| Crystal | Symmetry | System | Functional | Result |
|---|---|---|---|---|
| C₇H₂N₂S₂F₃ | P1̄ | gap: HSE06, wavelength: 589, thickness: 500 | r2SCAN with independent particles and HSE06's gap | absorption coefficient at 589 nm 0.31 per μm; photovoltaic efficiency limit for an absorber thickness of 500 nm 14.3 %; electronic contribution to the relative permittivity at the independent-particle level 4.27 |
| Ba3SbBO3 | P63/mmc | - | r²SCAN | average volume per atom 24.8 A^3/atom |
| Ca₆NbO₈ | Fm3̄m | - | r²SCAN | maximum local magnetic moment 0.43 μ_B; Js 0.00 T; E(lowest non-FM order) − E(FM) -1 meV per magnetic atom |
| MgCdZn₂S₄ | I4̄2m | - | r²SCAN | theoretical bandgap 2.62 eV |